Simulation summary

Si-Si oxidation by ClO⁻(aq) at SiH(OH)-Si (edge of H-passivated Si10 cage, Si(100) cluster model), 3 extra explicit H2O, [etchant] = 1 M, multistep oxidation, not the lowest path found by ωB97M-V/C-PCM//B3LYP-D4 (remark: this method missed its lab check; only the oxidant's O transfer was searched, and its Cl transfer may be much faster) => effective activation Gibbs energy at 25 °C (maximum rise above the lowest preceding minimum, reactants included) 54.8 kJ mol⁻¹
aqueous cleavage of the Si-H bond of Si-H at a corner of a ten-atom cage cut from silicon and capped with H, as on a (111) face (a cluster model of silicon) by HF2⁻ with NH4⁺, 3 additional explicit water molecules, 1 M preassociated etchant, alternative associative pathway, not the lowest path found by ωB97M-V/SMD//B3LYP-D4 (remark: this method missed its lab check) => effective activation Gibbs energy at 25 °C (maximum rise above the lowest preceding minimum, reactants included) 126.8 kJ mol⁻¹
splitting of the germanium–oxygen bond in Ge(OH)3-OH by an F⁻ ion in water, explicit solvation by 3 further H2O, 1 mol dm⁻³ etchant, associative mechanism as an alternative to the lowest route found by ωB97M-V/C-PCM//B3LYP-D4 (remark: this method missed its lab check) => effective activation Gibbs energy at 25 °C (maximum rise above the lowest preceding minimum, reactants included) 67.9 kJ mol⁻¹
reaction Si(OH)3-OTi(OH)3 + H3PO4 (aqueous Si–O cleavage, Ti silicate cluster model), associative pathway, 3 additional explicit waters, etchant concentration 1 mol/L by ωB97M-V/C-PCM//B3LYP-D4 (remark: this method missed its lab check; the metal has fewer neighbors than in many solids, so may react far more easily than its film; the metal may hold too few waters; forms with a further bridge, which can be much lower, were left out) => effective activation Gibbs energy at 25 °C (maximum rise above the lowest preceding minimum, reactants included) 65.8 kJ mol⁻¹, base-10 logarithm of the per-bond Eyring rate in s⁻¹ at 25 °C and an etchant concentration of 1 mol L⁻¹ 1.3
Ti-O bond breaking by Cl⁻(aq) in TiO2 modeled as a Ti(OH)3-OTi(OH)3 cluster, microsolvated by 3 extra waters, 1 mol/L etchant, metal binds the entering ligand first by LC-ωPBE-D3(BJ)/SMD//B3LYP-D4 (remark: this method missed its lab check; the metal has fewer neighbors than in many solids, so may react far more easily than its film; the metal may hold too few waters; ωB97M-V's barriers on metals are below measured ones; forms with a further bridge, which can be much lower, were left out) => effective activation Gibbs energy at 25 °C (maximum rise above the lowest preceding minimum, reactants included) 46.7 kJ mol⁻¹, base-10 logarithm of the per-bond Eyring rate in s⁻¹ at 25 °C and an etchant concentration of 1 mol L⁻¹ 4.6
Si-N bond scission by aqueous HF in Si(NH2)2(OH)-NHSiH3 (a model cluster for Si3N4), explicit solvation by 2 further H2O, 1 mol dm⁻³ etchant, associative mechanism as an alternative to the lowest route found by r2SCAN-D4/SMD//B3LYP-D4 (remark: this method missed its lab check; ωB97M-V's Si-N barriers are far below those from measured etch rates) => effective activation Gibbs energy at 25 °C (maximum rise above the lowest preceding minimum, reactants included) 69.6 kJ mol⁻¹
hydrolysis of the Ga–N bond in the GaN cluster model GaCl2(H2O)-NHGa(OH)2(H2O) by H2O in aqueous solution, hydrolysis pathway, in pure water, 3 extra water molecules treated explicitly by ωB97M-V/C-PCM//B3LYP-D4 (remark: this method missed its lab check; the metal has fewer neighbors than in many solids, so may react far more easily than its film; the metal may hold too few waters; ωB97M-V's barriers on metals are below measured ones; forms with a further bridge, which can be much lower, were left out) => effective activation Gibbs energy at 25 °C (maximum rise above the lowest preceding minimum, reactants included) 32.7 kJ mol⁻¹, log10(k_Eyring/s⁻¹) per bond at 25 °C in pure water 7.1
aqueous Ge-O scission with OH⁻ as the etching species (Ge(OH)3-OGe(OH)3 cluster for GeO2), A-type (associative) path, +1 explicit H2O, 1 M etchant by r2SCAN-D4/SMD//B3LYP-D4 (remark: this method missed its lab check; with so few waters the barrier may be far off) => effective activation Gibbs energy at 25 °C (maximum rise above the lowest preceding minimum, reactants included) 34.5 kJ mol⁻¹, base-10 logarithm of the per-bond Eyring rate in s⁻¹ at 25 °C and an etchant concentration of 1 mol L⁻¹ 6.7
the aqueous cleavage of the Ge-Si bond of Ge(OH)-Si at a corner of a ten-atom cage cut from silicon and capped with H, as on a (111) face, with Si elsewhere (a cluster model of SiGe) by F⁻, 3 further explicit waters, etchant at 1 mol/L, direct path with no adduct by PBE0-D3(BJ)/SMD//B3LYP-D4 (remark: this method missed its lab check; ωB97M-V's barriers for Ge and SiGe are far above those from measured etch rates) => effective activation Gibbs energy at 25 °C (maximum rise above the lowest preceding minimum, reactants included) 146.6 kJ mol⁻¹, base-10 logarithm of the per-bond Eyring rate in s⁻¹ at 25 °C and an etchant concentration of 1 mol L⁻¹ -12.9
the aqueous cleavage of the Si-Sb bond of SiH2(OH)-SbH2 (a cluster model of antimony-doped silicon) by OH⁻ with N(CH3)4⁺, 3 further explicit waters, etchant at 1 mol/L, its parts already together, an alternative to the lowest path found, associative path by ωB97M-V/SMD//B3LYP-D4 (remark: this method missed its lab check) => effective activation Gibbs energy at 25 °C (maximum rise above the lowest preceding minimum, reactants included) 60.2 kJ mol⁻¹
wet-etch step in which aqueous OH⁻ breaks the Ge-O bond of the SiGe oxide model Ge(OH)F2-OSiH3, explicit solvation by 3 further H2O, 1 mol dm⁻³ etchant, associative mechanism as an alternative to the lowest route found by LC-ωPBE-D3(BJ)/SMD//B3LYP-D4 (remark: this method missed its lab check) => effective activation Gibbs energy at 25 °C (maximum rise above the lowest preceding minimum, reactants included) 55.0 kJ mol⁻¹
aqueous cleavage of the Si-Si bond of Si(OH)F-Si on an edge of a ten-atom cage cut from silicon and capped with H, as on a (100) face (a cluster model of silicon) by acid hydrolysis with H3O⁺, 3 further explicit waters, etchant at 1 mol/L, a second alternative to the lowest path found, direct path with no adduct by PBE0-D3(BJ)/SMD//B3LYP-D4 (remark: this method missed its lab check; probably too high, as the hydronium must stay beside the bond) => effective activation Gibbs energy at 25 °C (maximum rise above the lowest preceding minimum, reactants included) 127.3 kJ mol⁻¹
the aqueous oxidation of the Ge-H bond of GeH3-H by peracetic acid with HF, 3 further explicit waters, etchant at 1 mol/L, its parts already together, one-step oxidation by ωB97M-V/C-PCM//B3LYP-D4 (remark: this method missed its lab check; B3LYP-D4 and ωB97M-V disagree, so the saddle may be misplaced; probably too high, as this functional overestimates saddles with a long O-O bond; ωB97M-V's barriers for Ge and SiGe are far above those from measured etch rates) => effective activation Gibbs energy at 25 °C (maximum rise above the lowest preceding minimum, reactants included) 147.2 kJ mol⁻¹, base-10 logarithm of the per-bond Eyring rate in s⁻¹ at 25 °C and a pre-associated etchant concentration of 1 mol L⁻¹ -13.0
Ge-O bond breaking by F⁻(aq) in SiGe modeled as a Ge(SiH3)3-OH cluster, associative pathway, 3 additional explicit waters, etchant concentration 1 mol/L by PBE0-D3(BJ)/SMD//B3LYP-D4 (remark: this method missed its lab check; rough, as its top isn't a saddle) => effective activation Gibbs energy at 25 °C (maximum rise above the lowest preceding minimum, reactants included) 83.5 kJ mol⁻¹, base-10 logarithm of the per-bond Eyring rate in s⁻¹ at 25 °C and an etchant concentration of 1 mol L⁻¹ -1.8
reaction in which Br2 in water oxidizes the germanium–silicon bond of the SiGe model cluster GeH2(SiH3)-SiH3, concerted oxidation with 3 additional explicit waters, etchant concentration 1 mol L⁻¹ by LC-ωPBE-D3(BJ)/SMD//B3LYP-D4 (remark: this method missed its lab check; ωB97M-V's barriers for Ge and SiGe are far above those from measured etch rates) => effective activation Gibbs energy at 25 °C (maximum rise above the lowest preceding minimum, reactants included) 124.9 kJ mol⁻¹, base-10 logarithm of the per-bond Eyring rate in s⁻¹ at 25 °C and an etchant concentration of 1 mol L⁻¹ -9.1
aqueous reaction between the F⁻ anion and Si(OH)3-CH2Si(OH)3 (a cluster analogue of SiC or SiCO) that breaks the Si–C linkage, associative pathway, 3 additional explicit waters, etchant concentration 1 mol/L by PBE0-D3(BJ)/SMD//B3LYP-D4 (remark: this method missed its lab check) => effective activation Gibbs energy at 25 °C (maximum rise above the lowest preceding minimum, reactants included) 123.7 kJ mol⁻¹, base-10 logarithm of the per-bond Eyring rate in s⁻¹ at 25 °C and an etchant concentration of 1 mol L⁻¹ -8.9
wet-etch step in which aqueous F⁻ together with NH4⁺ breaks the Si-N bond of Si(CH3)(OH)2-NHSiH3 (cluster model for SiCN), reactants plus 3 explicit H2O, preformed etchant complex conc. 1 M, associative mechanism by LC-ωPBE-D3(BJ)/SMD//B3LYP-D4 (remark: this method missed its lab check; ωB97M-V's Si-N barriers are far below those from measured etch rates) => effective activation Gibbs energy at 25 °C (maximum rise above the lowest preceding minimum, reactants included) 62.9 kJ mol⁻¹, base-10 logarithm of the per-bond Eyring rate in s⁻¹ at 25 °C and a pre-associated etchant concentration of 1 mol L⁻¹ 1.8
acid-assisted (H3O⁺) Si–N bond breaking by H2O at Si(NH2)2-NH in the Si3N4 model ring Si(NH2)2NH(SiH2NH)3 in aqueous medium, associative pathway, 3 additional explicit waters, etchant concentration 1 mol/L by ωB97M-V/C-PCM//B3LYP-D4 (remark: this method missed its lab check; probably overstates the barrier, as another protonated group would leave first; ωB97M-V's Si-N barriers are far below those from measured etch rates) => effective activation Gibbs energy at 25 °C (maximum rise above the lowest preceding minimum, reactants and off-path minima included) 63.1 kJ mol⁻¹, base-10 logarithm of the per-bond Eyring rate in s⁻¹ at 25 °C and an etchant concentration of 1 mol L⁻¹ 1.7
the aqueous oxidation of the Si-Si bond of Si(OH)F-Si on an edge of a ten-atom cage cut from silicon and capped with H, as on a (100) face (a cluster model of silicon) by H2O2 with F⁻, 3 further explicit waters, etchant at 1 mol/L, its parts already together, multistep oxidation by LC-ωPBE-D3(BJ)/SMD//B3LYP-D4 (remark: this method missed its lab check) => effective activation Gibbs energy at 25 °C (maximum rise above the lowest preceding minimum, reactants included) 62.8 kJ mol⁻¹, base-10 logarithm of the per-bond Eyring rate in s⁻¹ at 25 °C and a pre-associated etchant concentration of 1 mol L⁻¹ 1.8
the aqueous cleavage of the Ti-O bond of Ti(OSiH3)2(OH)-OSiH3 (a cluster model of a silicate of Ti) by HCl, 3 further explicit waters, etchant at 1 mol/L, its parts already together, a path on which the metal first binds the new group by ωB97M-V/C-PCM//B3LYP-D4 (remark: this method missed its lab check; the metal has fewer neighbors than in many solids, so may react far more easily than its film; the metal may hold too few waters; ωB97M-V's barriers on metals are below measured ones; forms with a further bridge, which can be much lower, were left out) => effective activation Gibbs energy at 25 °C (maximum rise above the lowest preceding minimum, reactants and off-path minima included) 61.6 kJ mol⁻¹, base-10 logarithm of the per-bond Eyring rate in s⁻¹ at 25 °C and a pre-associated etchant concentration of 1 mol L⁻¹ 2.0
splitting of the Hf–N bond of Hf(OH)3-NHHf(OH)3 (a molecular model of the oxidised surface of hafnium nitride) on reaction with H3PO4 in water, microsolvated by 3 extra waters, 1 mol/L etchant, metal binds the entering ligand first by PBE0-D3(BJ)/SMD//B3LYP-D4 (remark: this method missed its lab check; another path, with a much lower barrier, may be taken instead; rough, as its top isn't a saddle; the metal has fewer neighbors than in many solids, so may react far more easily than its film; the metal may hold too few waters; ωB97M-V's barriers on metals are below measured ones; forms with a further bridge, which can be much lower, were left out) => effective activation Gibbs energy at 25 °C (maximum rise above the lowest preceding minimum, reactants included) 58.0 kJ mol⁻¹, base-10 logarithm of the per-bond Eyring rate in s⁻¹ at 25 °C and an etchant concentration of 1 mol L⁻¹ 2.6
low-k OSG Si-C scission by 2 HF (aqueous, cluster model Si(OH)2F-CH3), 3 additional explicit water molecules, 1 M preassociated etchant, alternative associative pathway, not the lowest path found by r2SCAN-D4/SMD//B3LYP-D4 (remark: this method missed its lab check) => effective activation Gibbs energy at 25 °C (maximum rise above the lowest preceding minimum, reactants included) 134.6 kJ mol⁻¹
NH3-facilitated water attack on cluster-modeled SiCN (Si(CH3)(NH2)2-NHSiH3) with Si-N bond rupture in an aqueous medium, explicit solvation by 3 further H2O, 1 mol dm⁻³ etchant, associative mechanism as an alternative to the lowest route found by r2SCAN-D4/SMD//B3LYP-D4 (remark: this method missed its lab check; ωB97M-V's Si-N barriers are far below those from measured etch rates) => effective activation Gibbs energy at 25 °C (maximum rise above the lowest preceding minimum, reactants included) 72.6 kJ mol⁻¹
hydrolysis of the Ge–Se bond in the GeSe cluster model GeH2(OH)-SeGeH3 by H2O in aqueous solution, model with 3 extra explicit waters, reacting directly in pure water without forming an adduct by ωB97M-V/SMD//B3LYP-D4 (remark: this method missed its lab check) => effective activation Gibbs energy at 25 °C (maximum rise above the lowest preceding minimum, reactants included) 74.2 kJ mol⁻¹, log10(k_Eyring/s⁻¹) per bond at 25 °C in pure water -0.2
aqueous cleavage of the Si-O bond of SiF-O at a corner of the cube Si8O12, whose other corners bear H (a cluster model of SiO2) by HF with H3O⁺, reactants plus 3 explicit H2O, preformed etchant complex conc. 1 M, associative mechanism by ωB97M-V/C-PCM//B3LYP-D4 (remark: this method missed its lab check) => effective activation Gibbs energy at 25 °C (maximum rise above the lowest preceding minimum, reactants included) 89.0 kJ mol⁻¹, base-10 logarithm of the per-bond Eyring rate in s⁻¹ at 25 °C and a pre-associated etchant concentration of 1 mol L⁻¹ -2.8
hydrolysis of Si(CH2CH2CF3)(CH3)2-OSiH3 at the Si-O bond by H2O in water (cluster model of a silylated oxide or low-k film), associative reaction in pure water with 3 more waters included explicitly by ωB97M-V/SMD//B3LYP-D4 (remark: this method missed its lab check) => effective activation Gibbs energy at 25 °C (maximum rise above the lowest preceding minimum, reactants included) 146.1 kJ mol⁻¹, log10(k_Eyring/s⁻¹) per bond at 25 °C in pure water -12.8
the aqueous cleavage of the Si-Cl bond of Si(SiH3)3-Cl (a cluster model of silicon after a halogen's etch) by acid hydrolysis with H3O⁺, 2 further explicit waters, etchant at 1 mol/L, associative path by ωB97M-V/SMD//B3LYP-D4 (remark: this method missed its lab check; rough, as its top isn't a saddle; probably too high, as the hydronium must stay beside the bond) => effective activation Gibbs energy at 25 °C (maximum rise above the lowest preceding minimum, reactants included) 83.1 kJ mol⁻¹, base-10 logarithm of the per-bond Eyring rate in s⁻¹ at 25 °C and an etchant concentration of 1 mol L⁻¹ -1.8, decimal logarithm of the second-order Eyring rate coefficient per bond in dm³ mol⁻¹ s⁻¹ at 25 °C and infinite dilution -1.8
the aqueous cleavage of the Si-C bond of SiF3-CH2SiH3 (a cluster model of SiC or SiCO) by F⁻ with NH4⁺, 3 further explicit waters, etchant at 1 mol/L, its parts already together, associative path by PBE0-D3(BJ)/SMD//B3LYP-D4 (remark: this method missed its lab check) => effective activation Gibbs energy at 25 °C (maximum rise above the lowest preceding minimum, reactants and off-path minima included) 116.9 kJ mol⁻¹, base-10 logarithm of the per-bond Eyring rate in s⁻¹ at 25 °C and a pre-associated etchant concentration of 1 mol L⁻¹ -7.7
breaking of the gallium–oxygen bond by HCl in water in the Ga(OH)2(H2O)–OIn(OH)2(H2O) cluster model of indium, gallium, zinc or tin oxide (for example IGZO or ITO), pathway with the new ligand coordinating to the metal first, 3 additional explicit waters, preformed etchant complex at 1 mol/L by ωB97M-V/SMD//B3LYP-D4 (remark: this method missed its lab check; the metal has fewer neighbors than in many solids, so may react far more easily than its film; the metal may hold too few waters; ωB97M-V's barriers on metals are below measured ones; forms with a further bridge, which can be much lower, were left out) => effective activation Gibbs energy at 25 °C (maximum rise above the lowest preceding minimum, reactants included) 30.1 kJ mol⁻¹, base-10 logarithm of the per-bond Eyring rate in s⁻¹ at 25 °C and a pre-associated etchant concentration of 1 mol L⁻¹ 7.5
reaction GeH2(GeH3)-GeH3 + H2O (Ge-Ge cleavage, aqueous, Ge cluster model), model with 4 extra explicit waters, reacting directly in pure water without forming an adduct by ωB97M-V/C-PCM//B3LYP-D4 (remark: this method missed its lab check; ωB97M-V's barriers for Ge and SiGe are far above those from measured etch rates) => effective activation Gibbs energy at 25 °C (maximum rise above the lowest preceding minimum, reactants included) 187.5 kJ mol⁻¹, log10(k_Eyring/s⁻¹) per bond at 25 °C in pure water -20.1
the aqueous cleavage of the Si-N bond of Si(NH2)F2-NHSiH3 (a cluster model of silicon nitride) by two HF, 3 further explicit waters, etchant at 1 mol/L, its parts already together, an alternative to the lowest path found, associative path by DLPNO-CCSD(T)/CBS//B3LYP-D4 plus ωB97M-V/SMD solvation (remark: this method missed its lab check; rough, as a constrained structure stands in for a saddle; ωB97M-V's Si-N barriers are far below those from measured etch rates) => effective activation Gibbs energy at 25 °C (maximum rise above the lowest preceding minimum, reactants included) 68.2 kJ mol⁻¹
aqueous cleavage of the Ge-Ge bond of Ge(OGeH3)3-GeH3 (a cluster model of germanium under its native oxide) by F⁻, associative pathway, 3 additional explicit waters, etchant concentration 1 mol/L by ωB97M-V/SMD//B3LYP-D4 (remark: this method missed its lab check; rough, as its top isn't a saddle; ωB97M-V's barriers for Ge and SiGe are far above those from measured etch rates) => effective activation Gibbs energy at 25 °C (maximum rise above the lowest preceding minimum, reactants included) 130.4 kJ mol⁻¹, base-10 logarithm of the per-bond Eyring rate in s⁻¹ at 25 °C and an etchant concentration of 1 mol L⁻¹ -10.0, decimal logarithm of the second-order Eyring rate coefficient per bond in dm³ mol⁻¹ s⁻¹ at 25 °C and infinite dilution -10.0